DFT results

Formula  Symmetry  Case  Functional  Remark  Calculated Eg [eV]
SrS₂O₆  R3  -  r2SCAN+D3(BJ)  -  6.07
(110) Ti₇Mn₂ surface  C2/m  11.5 Å film  r2SCAN+rVV10  -  0.00
Au2AgInSb  P3m1  (11-20) surface, 6.4 Å film  HSE06 hybrid DFT  -  0.00
Au3SnBi3  -  (10-11) film, about 14 Å thick (on the ordered crystal's own axes), with Sb for the outermost Bi  DFT (PBEsol)  -  0.00
Ba2MgSO6  Fm-3m  (110) surface, 8.2 Å film  HSE06@PBE  -  2.89
TaCo₂Ni  -  thin (100)-oriented layer, about 9 Å thick, with Ru for the outermost Co  HISS  -  0.00
Y₅P₄S  I4/m  -  HISS  -  0.00
CsKSSe  P3m1  -  SCAN  -  1.45
(110) TiMo₂Al surface  F-43m  11.0 Å film  HSE06 hybrid DFT  -  0.00
(001) Ta₂Pt₄Ni₃ surface  C2/m  22.6 Å film  HSE06 hybrid DFT  -  0.00
V₄WRu  P4/mmm  -  HSE06 hybrid DFT  -  0.00
CaZnGa3  I-4m2  (100) surface, 6.2 Å film  HSE12  -  0.00
BiInSb2Te6  Pm  -  HSE06+D3(BJ)  -  0.27
Mn₂Pd₆Ag  C2/m  -  HSE06 hybrid DFT  not the ground state  0.00
(100) MoPt₂ surface  Immm  5.5 Å film  HSE06 hybrid DFT  -  0.00
Hf2CBi  P63/mmc  -  HSE12s  -  0.00